With optB86b-vdW, we obtain for a neutral Bi interstitial in Na3Ba3SbBi2 (P31m) (27-atom cell) a calculated E$_{gap}$ (HOMO-LUMO) of 0.000 eV.